First-principles data

compound	symmetry	system	theory	remark	result
LiCdBi	F-43m, No. 216	-	r2SCAN+D4	-	bulk modulus 39 GPa
RbRaAs	F-43m, No. 216	-	AFQMC on the volume (with the RPA's size correction)	-	volume by AFQMC 43.42 Å³ per atom; correction by AFQMC to the volume -1.8 %; bulk modulus by AFQMC 21 GPa
PtAlNbO6	P312, No. 149	-	r2SCAN	-	energy of formation -2.1 eV per atom
LaY2H6	I4/mmm, No. 139	-	r2SCAN	-	net moment 0.0 μB per atom
SnS3	P21212, No. 18	-	r2SCAN+rVV10	-	energy of formation -0.1 eV per atom
Ti6MnGe	P-4m2, No. 115	-	r2SCAN	-	volume 16 Å³ per atom
MnTeCl6	Pnn2	-	HSE06	-	calculated band gap 3.1 eV
trivanadium pentoxide (V3O5)	P2/c, No. 13	-	r2SCAN+U fit to orders, Monte Carlo	-	Curie temperature by the fit to orders 146 K
Ti13Ga3B20	P-3m1	(0001) surface	r2SCAN	-	surface energy 2.1 J/m²
CoRuWTe6	P-1, No. 2	nonmagnetic calculation	r2SCAN+rVV10	-	calculated band gap 0.0 eV
KYS2	I41/amd, No. 141	-	r2SCAN	-	net moment 0.0 μB per atom
Cu3RuO5	P-1, No. 2	-	r2SCAN	the magnetic order is undecided	largest atomic moment 1.15 μB; magnetisation 0.00 T; size of the spin polarisation at Fermi level 0.00 %; lead of parallel spins over the best other order -41 meV per magnetic atom